gaseous IrHF3, name: trifluorohydridoiridium by ωB97M-V without VV10//ωB97X-D3(BJ) => dipole moment 1.01 D
gaseous NbClI4 by ωB97X-D3(BJ) => dipole moment 0.42 D